Computed values

compound  theory  result
SnS₂(0001) (P3̄m1) on GaF₃(0001) (R3̄c)  r²SCAN+rVV10  W_sep 0.0960 J/m^2; minimum interfacial distance 2.95 Å; interface dipole potential step ΔV 0.0259 eV
PbTiO₃(100) (P4mm) on MoSe₂(0001) (P6₃/mmc)  r²SCAN+rVV10  W_sep 0.511 J/m^2; minimum interfacial distance 2.95 Å; interface dipole potential step ΔV 0.180 eV
Mg(101̄0) (P6₃/mmc) on Ti₅Se₄(100) (I4/m), lattice match 3  r²SCAN+rVV10  W_sep 0.595 J/m^2; minimum interfacial distance 2.56 Å; V_CPD 0.147 eV
BaZrN₂(001) (P4/nmm) on Pr₂O₃(100) (Ia3̄)  r²SCAN+rVV10  W_sep 1.40 J/m^2; minimum interfacial distance 2.34 Å; interface dipole potential step ΔV 0.979 eV